DFT (r2SCAN) gives a neutral Hf vacancy in La6HfO12 (R-3) (Hf-rich) a formation energy before relaxation of 18.31 eV.
r2SCAN+rVV10 predicts that a neutral vacant Bi site (VBi) in Bi2GeS4 (#166) (Bi-rich limit) has a formation energy before relaxation of 3.95 eV and a ΔM_tot of 1 μ_B.